Simulation summary

| Compound | Symmetry | System | Method | Remark | Result |
|---|---|---|---|---|---|
| wurtzite ZnO with Si on 4.17% of the cation sites and compensating vacancies on 4.17% of the cation sites | - | stress-free, one quasi-random Zn44Si2O48 cell | HSE06 on r2SCAN+rVV10 geometries | this method missed its lab check | theoretical band gap (counting any defect levels) 2.45 eV |
| hydroxylated α-Al2O3(0001) slab bearing 15.3 bridging OH per square nanometer of surface | - | band of the O-H stretch of hydrogen-bonded OH bonded to two Al (one mode per cell) at the reacting site after the step O-SiMe3* + Al2Me6 → O-Al2Me5* + SiMe4 (earlier: SiMe3(NMe2) binds at O-H and loses NMe2 as HNMe2), 1.4 nm² cell | DFT (PBEsol) | such values missed their lab check in r2SCAN+rVV10; the product may have lower forms | harmonic frequency 3410 cm-1 |
| Mn-doped InGaZnO4 (R3m, 11.1% of Zn sites substituted, 1.4×10²¹ cm⁻³) | - | crystal with Ga and Zn in separate layers, periodic array of neutral dopants, at the undoped r2SCAN lattice, no spin-orbit coupling | LAK on r2SCAN geometries | not checked against measurements | dopant-induced CB edge shift (host-core reference) 0.039 eV; spectral weight retained by the conduction band edge 96 %; manganese character of the conduction band edge 2.5 %; Ec(minority spin) − Ec(majority spin) 0.020 eV |
| Ti diffusion in bulk Ir | - | - | r2SCAN meta-GGA | this method missed its lab check | Ti_Ir–V_Ir pair migration barrier 2.86 eV |
| monoclinic HfO2 | P21/c, monoclinic | (Ti_Hf–Sr_Hf) defect complex, charge -1, spin 1/2, about C1 symmetry, nucleus: Ti with 6 O at 1.84 to 2.17 Å, part of the defect, 2.85 Å from the atom with the most spin | r2SCAN on HSE06 geometries | not checked against measurements; this charge is never the stable one | e²qQ/h of ⁴⁷Ti -23.2 MHz |
| transition state of the gas-phase ligand exchange Cu(iPr-amd) + SiH(CH3)3 → CuH + Si(CH3)3(N(C(CH3)(NCH(CH3)2))(CH(CH3)2)) | - | singlet path; iPr-amd: N,N'-diisopropylacetamidinate | ωB97X-D3(BJ) | - | r(Si–N) for the bond being formed 2.31 angstrom; forming-bond Si-N Mayer BO 0.36 |
| amorphous In-Ga-Zn oxide (In:Ga:Zn = 1:2:1) | - | Ga atom (bonded to 4 O at 1.81 to 1.92 Å), defect-free, quenched sample 5 | r2SCAN with semicore states | such values missed their lab check; a learned potential made the glass | C_Q (e²qQ/h) of ⁷¹Ga -12.9 MHz |
| ZrSiO4 | I41/amd | Al on Si's site next to interstitial H, charge +1, spin 1/2, about C1 symmetry, nucleus: Si with 4 O at 1.62 to 1.63 Å, 3.44 Å from the atom with the most spin | HSE06 hybrid DFT | the isotropic part lacks core polarization | isotropic HFCC of ²⁹Si 2.30 MHz; axial spin-dipolar term b of the ²⁹Si A-tensor (A∥ = a_iso + 2b) -0.36 MHz |
| H diffusion along the Mo(110)/N-terminated TiN(111) coincidence interface | - | matched at 14:13 surface cells, rotated by 0.8°, TiN strained by 0.2% and -2.7% | RPBE | the same calculation in r2SCAN missed its lab check; an idealized interface | excess energy of H on a substitutional site over the most favorable H configuration there 0.96 eV; relative energy of interstitial H, referenced to the most stable H state there 0.00 eV |
| antipolar Pbca phase of Hf0.75Zr0.25O2 with Sr substituted on 3.12% of the cation sites and 1.56% of the O sites vacant for charge compensation | - | stress-free, one quasi-random Hf23Zr8SrO63 cell | HSE06 on r2SCAN+rVV10 geometries | not checked against measurements | highest occupied energy level vs. that of the polar Pca2_1 polymorph, aligned on the anions -0.10 eV; CBO with respect to the polar Pca21 phase, aligned at the anions 0.48 eV |
| diamond cubic Si | Fd-3m, cubic | S_Si defect, charge +1, spin 1/2, about Td symmetry, nucleus: Si with 4 Si at 2.34 to 2.37 Å, 2.34 Å from the atom with the most spin, mean of 12 alike | HSE06 hybrid DFT | - | spin-up minus spin-down electron count in the atom's Voronoi cell 0.009 electrons; atomic s spin population ρs (PAW sphere) -0.001 electrons; Np↑ − Np↓ in the atom's PAW sphere -0.002 electrons; d-projected spin magnetization within the atom's PAW sphere 0.002 electrons |
| BN | P63mc, hexagonal | wurtzite structure, in shear on (0001) along [1-100], other stresses relaxed | r2SCAN meta-GGA | past the first instability in r2SCAN | true shear stress at a shear strain of 28% 72.8 GPa; true shear stress at a shear strain of 31.5% 74.2 GPa; true shear stress at a shear strain of 32.4% 74.1 GPa |